Task: estimate the r2SCAN+rVV10 result for the (001) surface of NaBaPS4 (P21/m).
Answer: surface energy σ 0.3 J/m2

Q: What does GGA-PBEsol give for Ti3GeN2 (P63/mmc)?
A: The magnetic moment per atom is 0.0 μB/atom.